compound & space group & method & energy gap E$_g$ from the HSE06 hybrid functional with spin–orbit interaction [eV] & valence-band-edge spin splitting calculated with HSE06 [meV] & HSE06 linear spin-splitting constant α$_{VBM}$ [eV Å] & relative weight of the Rashba component in the HSE06 valence-band-edge spin texture [%] & CB-edge spin splitting Δ$_c$ from HSE06 [meV] & coefficient of the k-linear term in the conduction-band-edge spin splitting calculated with HSE06 [eV Å] \\
\hline
Au$_3$Bi$_2$Cs$_3$ & R$\bar{3}$m & HSE06 with spin-orbit coupling & 1.42 & 0.000 & 0.00 & 0.00 & 0.000 & 0.00 \\